At the transition-state theory on optB88-vdW//r2SCAN+rVV10 (no better than guessing on published processes) level, the initial uptake of HfI4 after the inhibitor 3-hexyne (100 Pa; a layer with a one-molecule gap in each cell wherever it stays) on bare W(110) against amorphous Si<sub>3</sub>N<sub>4</sub> having 4.3 NH<sub>2</sub> and 4.3 NH sites per nm² (precursor at 10 Pa) (remark: r2SCAN+rVV10 missed its lab check on sticking probabilities; first steps on ideal surfaces, not a film's selectivity; one patch of a glass that a learned potential made; the slab has a lower form; this approach missed its lab check on selectivity; uptake on Si3N4 may be too high; uptake on W(110) may be too high) shows a log10 of the uptake rate on W(110) over that on Si3N4 (150 °C) of 0.0 and a log10 of the uptake rate on W(110) over that on Si3N4 (250 °C) of -0.5.